r2SCAN+rVV10//rev-vdW-DF2 gives CH3I adsorbed on Al/Ni-terminated NiAl(110) (remark: the same calculation in rev-vdW-DF2 missed its lab check) an adsorption energy (negative if bound) of -0.58 eV and a formation energy (against CH4(g), HI(g) and H2(g)) of 0.16 eV.

optB88-vdW//r2SCAN+rVV10 predicts that the reaction Mo(CO)6 → Mo(CO)5* + CO at a full inhibitor layer of butyltrihydroxysilane (bound by Si(nBu)(OH)3 + H* → SiC4H11O2* + H2O; 2.8 per nm²) on amorphous SiO2 with 4.1 OH per 100 Å² of surface (surface cell area 1.45 nm²) (remark: not checked against measurements; one patch of a glass that a learned potential made; the slab has a lower form) has a reaction energy (from the separated reactants to the adsorbed products) of 0.96 eV and a reaction energy (from the separated reactants to the separated products) of 1.41 eV.

r2SCAN on r2SCAN+rVV10 geometries gives the adsorbed product of the step NH3 → NH2* + H* (NH3 dissociates at a bond to H) on Ru(0001)-(2×2) with 0.25 ML of O in hcp sites (coverage = 0.99/nm2) (remark: the product may have lower forms) a work function with the adsorbate of 4.82 eV.

RPBE on rescaled r2SCAN geometries gives an unsupported nanowire of diameter 0.92 nm with its axis along [111], made of Ir in Fm-3m, no. 225 (31 atoms in one repeat length) (remark: not checked against measurements) an excess energy over the bulk crystal (0 K) of 1.131 eV/atom and an excess energy per nominal surface area (0 K) of 2.86 J/m².

dielectric-dependent range-separated hybrid r2SCAN gives Ge_S substitutional impurity in free-standing monolayer GeS with a puckered honeycomb lattice (remark: the same atoms are lower as another defect; such values missed their lab check) a transition level above valence band (+1/0) of 0.69 eV, a transition level below conduction band (+1/0) of 2.77 eV, a transition level relative to the vacuum level (+1/0) of -5.45 eV, a transition level above valence band (0/-1) of 2.14 eV, a transition level below conduction band (0/-1) of 1.32 eV and a transition level relative to the vacuum level (0/-1) of -4.00 eV.

r2SCAN predicts that hydrogen in an interstitial position in Al2Pt in Fm-3m, no. 225 (H at its preferred site, with 1 Pt in its coordination shell) has a shortest H-Pt distance of 1.64 Å and a distance of H from the nearest ideal Pt site of 1.73 Å.

optB88-vdW//r2SCAN+rVV10 gives the reaction N-H* + HfCp2Me2 → N-Hf(C5H5)2Me* + CH4 (HfCp2Me2 = bis(cyclopentadienyl)dimethylhafnium) on (3 NH2 + 1 NH3) per 4 top Al atoms on AlN(0001) (surface cell area 1.00 nm²) (remark: not checked against measurements; the polar slab has an unscreened field) a reaction energy (from the separated reactants to the adsorbed products) of -0.60 eV, a reaction energy (from the separated reactants to the separated products) of -0.30 eV, a reaction energy (from the separated reactants to the separated products, with the surface annealed) of -0.59 eV and a desorption energy of the gaseous product of 0.30 eV.

RPBE//rev-vdW-DF2 predicts that an adlayer of PF3 on Ru/Si-terminated CsCl-type RuSi(110) (0.97 nm² cell) (remark: not checked against measurements; at best metastable in rev-vdW-DF2; a forced packing, past saturation) has a mean adsorption energy per adsorbate (negative if bound) (7.2 per nm²) of 0.85 eV.